According to PBEsol+SOC, cubic CdPo [#216] has a formation energy from the elements of -0.11 eV per atom.

According to GGA-PBEsol, hexagonal C3NSc5 [#186] has a G_VRH of 34.31 GPa, a polycrystalline Young's modulus (Hill) of 94.30 GPa, an elastic stiffness c11 of 172.4 GPa, an elastic stiffness c12 of 118.1 GPa, an elastic stiffness c13 of 91.23 GPa and an elastic stiffness c33 of 180.4 GPa.

According to HSE03, orthorhombic ReV [#74] has a density of states within about 0.2 eV of the Fermi energy of 0.395 states/eV per atom, an average vF of 6.598 10⁵ m/s, a G_VRH of 163.2 GPa, a polycrystalline Young's modulus (Hill) of 417.2 GPa, a ν_VRH of 0.279 and an isotropic aggregate VP of 6.078 km/s.

According to PET-OMat-S (machine-learned potential), orthorhombic CrIr10V [#44] (remark: without LO-TO splitting) has a highest phonon wavenumber at q = 0 (without LO–TO splitting) of 254 cm-1.

At the GGA-PBEsol level, cubic AsTe [#225] (+1.2% [001]/[110] shear strain) (remark: doubtful: the k-mesh, or the interpolation on it, may be too coarse) shows a strain energy of 0.007 meV/atom and a τ of 0.049 GPa.

At the HSE level, Cs2HfBr5I [I4mm] (+1% biaxial strain in the (110) plane) shows a computed minimum direct band gap of 3.921 eV, a direction-averaged hole mass mh (harmonic mean) of 1.062 m_e, a strain energy of 0.218 meV/atom and an average in-plane stress (σxx + σyy)/2 (tensile > 0) of 0.114 GPa.

At the LAK level, monoclinic CoNiPd2Si4 [#6] (-3% (001) biaxial strain, out-of-plane dimension fixed) shows a density of states within about 0.4 eV of the Fermi energy of 0.247 states/eV per atom.

At the r²SCAN level, an ultrathin sheet of S2Se2SnZr (isotropic in-plane strain of +0.5%) shows a strain energy of 0.436 meV/atom and an average in-plane stress σ2D (+ tensile, − compressive) of 0.402 N/m.

According to AM05, orthorhombic Fe3Ni4Pt [#47] (remark: doubtful: it includes the strain energy of another functional's geometry) has a formation energy from the elements of -0.05 eV per atom.

At the PBEsol+DMFT level, Mn4GaC2As [P-6m2] (at 1.5 GPa) shows a maximum long-time d-shell magnetic moment in the paramagnetic phase of 1.618 Bohr magnetons and a maximum instantaneous local moment of a d shell of 2.437 Bohr magnetons.

According to MACE-MPA-0 (machine-learned potential), FeCo3Ni [Pmm2] (remark: not the ground state) has a volume per atom of 11.2 A^3/atom.

At the PBEsol+DMFT level, epsilon-NNi3 shows a maximum long-time d-shell magnetic moment in the paramagnetic phase of 0.078 Bohr magnetons, a maximum instantaneous local moment of a d shell of 1.071 Bohr magnetons and a quasiparticle mass enhancement of 1.519.

According to HSE, CsNaPdSe2 [Imm2] has a formation energy from the elements of -0.92 eV per atom.

At the PET-OMat-S (machine-learned potential) level, monoclinic CuLi8 [#12] shows a bulk modulus K of 16 GPa.

At the HSE level, trigonal Al2GeLa2Pb3 [#156] shows a density of states within about 0.2 eV of the Fermi energy of 0.422 states/eV per atom.

At the GW (G₀W₀@r2SCAN) level, C6H8B2O4 [P-1] shows a computed minimum direct band gap of 5.918 eV.

At the SevenNet-0 (machine-learned potential) level, CaAg2Si2 [I4/mmm] (+1.2% biaxial strain in the (100) plane) shows a volume per atom of 19.7 A^3/atom.

At the HSE level, NbMn2Te6 [C2/m] (-0.8% biaxial strain in the (010) plane) shows a magnetization M of 0.67 μB/atom.

At the r²SCAN level, an ultrathin sheet of ordered PbSe0.5Te0.5 shows a CBM effective mass of 0.17 m_e.

According to HSE, rhombohedral GeHfO6Sn2 [#146] (using the Sn2HfSiO6 cell parameters) has a computed bandgap energy of 2.54 eV.

According to r²SCAN, V3WCo4Ge4 [Pm] has a formation energy from the elements of -0.17 eV per atom.

According to r²SCAN, CaAuGa6 [P4/mmm] (+3% biaxial strain in the (001) plane) has a lattice constant a of 4.542 Å, a unit cell dimension c of 7.754 Å, a ρ_calc of 6.804 g/cm^3, an average distance from each atom to its closest neighbor of 2.669 Å, a shortest Ca–neighbor distance in the first coordination shell of 3.380 Å and a strain perpendicular to the (001) plane of -3.461 %.

According to r²SCAN, monoclinic Ag2As2AuK3 [#12] (+2.4% (001) biaxial strain, out-of-plane dimension fixed) has a direction-averaged hole mass mh (harmonic mean) of 0.603 m_e, a strain energy of 5.137 meV/atom and an average in-plane stress (σxx + σyy)/2 (tensile > 0) of 1.201 GPa.

According to r2SCANh, orthorhombic SSnTe [#24] has a computed bandgap energy of 1.86 eV.